DFT results

| crystal | space group | case | theory | remark | result |
|---|---|---|---|---|---|
| initially unpassivated cubic TaN(100) with fluorine adsorbed to an areal density of 10.4 atoms/nm² | - | lateral cell area of 0.77 nm² | r2SCAN+rVV10 | r2SCAN+rVV10's magnetism here may be an artefact; the slab may be too thin; the starting surface has a lower form | mean QTAIM (Bader) atomic charge of added F bonded to 1 Ta -0.61 e; mean F-Ta bond length for added fluorine bonded to 1 Ta 1.856 angstrom |
| Ru(dmbd)(CO)2* on a-Al2O3 (7.2 OH per nm²), formed via Ru(dmbd)(CO)3 → Ru(dmbd)(CO)2* + CO | - | reaction Ru(dmbd)(CO)2* + H2 → Ru(dmbd)(CO)2(H2) (which leaves the surface), lateral cell area: 1.11 nm² | optB88-vdW//r2SCAN+rVV10 | not checked against measurements; one patch of a glass that a learned potential made; the slab has a lower form | activation barrier relative to the adsorbed state 0.74 eV; ETS − E(separated reactants) 0.60 eV; final-state energy with products adsorbed, relative to reactants at infinite separation 0.21 eV; reaction energy from the separated reactants to the separated products 1.11 eV; ΔE_des (gaseous product) 0.90 eV |
| β-Ga2O3 | - | complex formed by fluorine incorporated on the oxygen sublattice and a vacant gallium site, lowest formation energy configuration for each q | DD-r2SCAN | not checked against measurements | relaxation volume for q = -1, EF at the VBM -3.4 Å^3; relaxation volume for q = -1, EF at the CBM -10.6 Å^3 |
| rutile TiO2 with 2 Ti replaced by Y and 1 oxygen vacancy in a supercell of 8 formula units | - | energetically preferred among the configurations studied, mechanically free, space group No. 44 (Imm2) | HSE06 on r2SCAN+rVV10 geometries | not checked against measurements | calculated band-gap energy 4.18 eV |
| short-circuited metal-insulator-metal stack (metal: Pt(111), insulator: wurtzite Al0.67Sc0.33N(0001)) | - | 8 cation planes thick, ordered alloy with zigzag chains of the rarer cation, fcc Pt strained to fit the film, abrupt single-domain model, with 1/3 N removed and 1/3 O added for each outermost cation at its top interface, polarized away from the top interface, planes counted from the interface that the polarization points away from | r2SCAN+rVV10 | not checked against measurements | average cation Bader charge in cation layer 7 2.23 e; average cation Bader charge in cation layer 8 2.19 e |
| bond scission of adsorbed HCHO that gives HCO* and H* on platinum (111) | - | - | optB88-vdW//rev-vdW-DF2 | not checked against measurements | reaction energy for separately adsorbed reactants and products -0.68 eV |
| C-doped polar orthorhombic Hf0.5Zr0.5O2 (Pca2₁) with C on 3.12% of cation sites | - | at zero stress, single quasirandom Zr16Hf15CO64 supercell without domain walls, tensor axes: 1 long axis, 3 along P (P = 0 in fluorite) | r2SCAN+rVV10 | not checked against measurements | C11 372 GPa; C22 381 GPa; C33 383 GPa; C23 128 GPa; C13 114 GPa; C12 142 GPa |
| interstitial-type O defect near the boundary of non-crystalline SiO2 on non-crystalline InGaZnO4 | - | 3.2 Å into the amorphous InGaZnO4 from interface 2, bonded to 2 In + 1 O at charge +1, bonded to 3 In + 1 Zn at charge -2 | HSE06 | one site in one model | total spin magnetisation in charge state +1 1 μ_B; nearest-neighbour distance of the O atom (O–O), q = +1 1.297 angstrom; net atomic charge on the O atom from IAO population analysis, charge state +1 -0.19 e; Hirshfeld spin moment of the O atom carrying the most spin, charge state +1 0.53 μ_B |
| O adsorbed on Cu(111) | - | 8 O* per cell, areal density 15.8 nm⁻², weakest-binding O at its minimum-energy site, other O* staying adsorbed | rev-vdW-DF2 | magnetic, but relaxed without spin; metastable, as a structure with a displaced host atom lies over 1 eV lower | vertical position of O above the clean surface's outermost atoms 1.26 angstrom; shortest O–Cu distance 1.87 angstrom; r(O···O) to the closest other O in the layer 2.59 angstrom; Bader charge of the oxygen atom -0.62 e |
| clean Si(001)-2×1, with one Sn atom in the nearest like top site that isn't bonded to the site | - | reaction SiH3CH3(g) → SiH2CH3* + H* (dissociative adsorption) at the two atoms of one dimer (bare Si and bare Si), 2.36 nm² cell | transition-state theory on r2SCAN+rVV10 | this method missed its lab check on barriers | log10 of the reaction rate per free site in s⁻¹ from the gas at 1 Torr and 400 °C 3.4; log10 of the reaction rate per free site in s⁻¹ from the gas at 1 Torr and 600 °C 3.1; log10 of the reaction rate per free site in s⁻¹ from the gas at 1 Torr and 800 °C 2.9; log10 of the reaction rate per free site in s⁻¹ from the gas at 1 Torr and 1000 °C 2.9; log k (base 10, s⁻¹) referenced to the adsorbed state, T = 400 °C 9.3; log k (base 10, s⁻¹) referenced to the adsorbed state, T = 600 °C 10.0 |
| polar orthorhombic Hf0.5Zr0.5O2 (space group Pca2_1) with 12.5% of the cations replaced by Nb and 6.25% of the anions replaced by N | - | at zero stress, single quasirandom Hf14Zr14Nb4O60N4 supercell without domain walls, tensor axes: 1 long axis, 3 along P (P = 0 in fluorite) | LDA | not checked against measurements | d33 -2.1 pm/V; d31 -1.9 pm/V; d32 -2.3 pm/V; d15 -2.9 pm/V; d24 9.0 pm/V; piezoelectric strain coefficient d33,f of a laterally clamped film, along c -3.57 pm/V |
| N on O's site in amorphous InGaZnO4 of low density (5.53 g/cm³) | - | at an O site originally bonded to Zn at 1.96 Å, In at 2.05 Å, In at 2.07 Å | HISS | a learned potential made the glass; not checked against measurements, and a related check on crystals missed; one site in one model; includes a lasting rearrangement of the glass | transition level ε(+/−) measured down from the CBM 1.47 eV; transition level ε(+/−) measured from the VBM 1.82 eV |
| SiO2/Si0.75Ge0.25(001) strained to Si | - | Si atom (bonded to 1 H at 1.53 Å, 2 O at 1.67 to 1.68 Å and 2 Si at 2.37 to 2.58 Å; bonded to the added H; 0.4 Å into the Si0.75Ge0.25 from the interface) at interstitial H (charge -1; 0.7 Å into the amorphous SiO2 from the interface) in a stack | HSE06 ΔSCF | atoms' shifts narrowly missed their lab check; one small model of the interface; the alloy is an ordered stand-in; the frozen core made Si's shifts 12% too large in test molecules | Si 2p CLS vs. the same atom with the defect absent -0.88 eV |
| gaseous ZrCp2Cl | - | name: chlorobis(cyclopentadienyl)zirconium | B2GP-PLYP-D3(BJ)//ωB97X-D3(BJ) | not checked against measurements | vertical IP 6.04 eV; first adiabatic ionization energy 6.04 eV; E(neutral) − E(anion) with both at the neutral equilibrium geometry 0.36 eV |
| bare Ru(0001) surface | - | ordered monolayer of the alkyne C8H6 (R-C≡CH → RCC* + ½ H2, R = phenyl), packing density 3.17 molecules/nm², 1 per supercell | rev-vdW-DF2 | not checked against measurements | energy of reaction per attached molecule starting from the unfunctionalised substrate and the gas (negative if downhill) -2.87 eV; reaction energy per unit area relative to the uncoated surface and gas-phase molecules (negative = favorable) -9.1 eV/nm²; φ (uncoated substrate) 5.35 eV |
| the product complex of the gas-phase ligand exchange TaCl5 + Al(C2H5)3 → Ta(C2H5)Cl4 + Al(C2H5)2Cl | - | singlet | ωB97X-D3(BJ) | - | tantalum–chlorine distance for the bond that the reaction cleaves 2.57 angstrom; Ta–Cl Mayer BO (bond cleaved in the reaction) 0.56; aluminum–carbon distance for the bond that the reaction cleaves 3.63 angstrom; Al–C Mayer BO (bond cleaved in the reaction) 0.00; separation of the tantalum and carbon atoms between which the reaction forms a bond 2.16 angstrom; Ta–C Mayer BO (bond made in the reaction) 1.11 |
| Ir(111), with a quarter layer of O in fcc hollows (2×2) | - | Si atom (in H4NSi3; bonded to 2 H and N, and to 2 Ir of the surface) of reacted trisilylamine (split into H4NSi3 (on Ir and O) and 5 × H (on Ir)), coverage 0.98 per nm² | RPBE ΔSCF on r2SCAN+rVV10 geometries | its lab check passed, but had no case like this; other products may be lower | Fermi-referenced Si 2p3/2 XPS binding energy calibrated to a single measured peak 100.05 eV |
| C36 Laves phase TiCr2 | - | r2SCAN-relaxed structure | LAK + Boltzmann transport with a constant mean free path | not checked against measurements | three-axis average of the transverse orbital MR at a field-mean free path product of 100 T nm 2.0 %; three-axis average of the transverse orbital MR at a field-mean free path product of 1000 T nm 39 %; longitudinal orbital magnetoresistance Δρ/ρ at Bℓ = 100 T nm, averaged over three axes 0.63 %; longitudinal orbital magnetoresistance Δρ/ρ at Bℓ = 1000 T nm, averaged over three axes 9.3 % |
| CoSi2 | Fm-3m | nickel incorporated on the silicon sublattice | r2SCAN + defect scattering theory | not checked against measurements | Δρ0/c in the dilute limit 25.0 μΩ cm per at.% |
| HNMe2 adsorbed on bare RuAl(110) | - | associative (non-dissociative) adsorption at 1.00 nm⁻² | r2SCAN+rVV10 | - | surface distortion energy 0.08 eV; adsorbate contribution to the deformation energy 0.03 eV; interaction energy of the deformed adsorbate and surface -1.52 eV; non-local van der Waals contribution to the adsorption energy -0.32 eV |
| amorphous In-Ga-Zn oxide (In:Ga:Zn = 10:1:1) | - | In atom (bonded to 5 O; to 6 O without the defect; 2.22 Å from the defect) at an O vacancy (charge +2; the missing O was bonded to 3 In; nearest metals In at 1.9 Å, In at 2.2 Å, In at 2.6 Å, In at 3.5 Å and In at 3.7 Å) | LAK on r2SCAN geometries | such values missed their lab check, which had only other elements; a learned potential made the glass; the structure isn't a minimum in HSE06; includes a lasting rearrangement of the glass | ¹¹⁵In nuclear quadrupole coupling constant (C_Q) -155 MHz |
| oxygen vacancy (V_O) in amorphous indium zinc oxide with In:Zn = 1:1 | - | sample #4, 162 atoms | HISS | a learned potential made the glass; not checked against measurements; the highest saddle's energy is only estimated | long-range migration barrier from the lowest-energy site, charge state +2 1.68 eV |
| reaction Ni(iPr-amd)2(g) → Ni(s) + 2 CH3CH(CH3)NC(CH3)NC(CH3)CH3(g) + H2(g) | - | iPr-amd: N,N'-diisopropylacetamidinate | rev-vdW-DF2 | this method missed its lab check, putting depositions too far uphill | electronic contribution to the reaction energy 0.79 eV; thermodynamic driving force as ΔG of reaction at 200 °C, each gas at 1 bar -1.23 eV; thermodynamic driving force as ΔG of reaction at 300 °C, each gas at 1 bar -1.58 eV; thermodynamic driving force as ΔG of reaction at 400 °C, each gas at 1 bar -1.93 eV |
| hydrogen interstitial (H_i) in a-In-Ga-Zn-O with In:Ga:Zn = 3:1:2 | - | realization no. 6 of the 168-atom cell, electron chemical potential at the CBM, atomic reference ½H2 | HSE06 | a learned potential made the glass; not checked against measurements | E_form (q = +1, most stable site) -1.10 eV; E_form at the most stable site (q = -1, hydride only for q = -1) 0.97 eV |
| two-atom system of uncharged S and Hg in free space | - | b = 0 trajectory on the lowest electronic state found, as a function of relative translational energy | scalar-relativistic ωB97M-V | not checked against measurements | minimum approach distance at an energy of 1 eV 1.892 angstrom; minimum approach distance at an energy of 3 eV 1.772 angstrom; minimum approach distance at an energy of 10 eV 1.574 angstrom; minimum approach distance at an energy of 30 eV 1.346 angstrom; minimum approach distance at an energy of 100 eV 1.074 angstrom; minimum approach distance at an energy of 300 eV 0.842 angstrom |
| amorphous HfO2 surface with OH at an areal density of 6.7 nm⁻² | - | surface O atom (bonded to 2 Hf, and to Mo of the adsorbate; 1.7 Å below the adsorbate-free surface's top heavy atom) beside intact adsorbed MoOCl4, adsorption density 0.84 nm⁻² | r2SCAN+rVV10 | one small patch, and a learned potential made the glass; at best metastable, as a reacted form is lower; a bond of the surface opens | O-Hf bond length (min) 2.20 angstrom; max. O-Hf bond distance 2.39 angstrom; r(O_surf–Mo_ads) 1.84 angstrom |
| 3C-SiC | F-43m | Be on Si's site | r2SCAN with HSE06 band edges | a further charge may be stable | q_max (stable charge states) 0.00 e; minimum stable charge state -2 e |
| clean Co(0001) surface | - | surface Co atom (bonded to 9 Co, and to O of the adsorbate; 0.1 Å above the adsorbate-free surface's top heavy atom; one of 3 alike) beside reacted MoO2Cl2 (split into ClMoO2 (on Co) and Cl (on Co)), adsorption density 1.19 nm⁻² | RPBE ΔSCF on r2SCAN+rVV10 geometries | its lab check passed, but had no case like this; other products may be lower; about the mean of a spin-split line | Co 2p3/2 CLS relative to the substrate component -0.23 eV |
| reaction of H3O⁺(aq) with the GeTe model cluster GeH2(OH)-TeGeH3 that hydrolyzes the Ge–Te bond | - | 3 additional explicit water molecules, 1 M etchant, direct pathway without adduct formation | ωB97M-V/SMD//B3LYP-D4 | this method missed its lab check; probably too high, as the hydronium must stay beside the bond | electronic energy of the entrance-channel complex relative to the separated-reactant asymptote -45.4 kJ/mol; electronic energy of the first transition state relative to the separated reactants (3 H transfers) 48.9 kJ/mol; electronic energy of the intermediate relative to the separated reactants (with the bond whole) 36.8 kJ/mol; electronic energy of the second transition state relative to the separated reactants (Ge-O forms and Ge-Te breaks) 44.8 kJ/mol; electronic energy of the post-reaction complex with respect to the separated reactants -3.4 kJ/mol |
| layered hexagonal (held flat) GaN with Zn on 25% of the cation sites and Ti on 25% of the cation sites | - | stress-free, one quasi-random Ga24Zn12Ti12N48 cell | r2SCAN+rVV10 | the same calculation in HSE06 missed its lab check | calculated band-gap energy (counting any defect levels) 1.00 eV |
| zinc blende GaAs | F-43m | phosphorus interstitial, defects of charge +1, ignoring scattering from mobile carriers | PBEsol (partly with r2SCAN force constants) + T-matrix and Boltzmann transport | the same calculation in r2SCAN missed its lab check on dopants that give free carriers; the defect's scattering is probably a little low; from a small supercell, whose images affect the defect strongly | n_defect for a 10% reduction in κL at 300 K 2.8e+18 cm⁻³; n_defect for a 50% reduction in κL at 300 K 5e+19 cm⁻³ |
| gas-phase reaction MoOF → MoO + F | - | - | r2SCAN-D4//PBE0-D3(BJ) | - | enthalpy of reaction at 298 K 586.5 kJ/mol |